Q: What does r2SCAN meta-GGA give for NaBa2AlO4 (P213)?
A: The atomic volume is 16.5 Å³ per atom.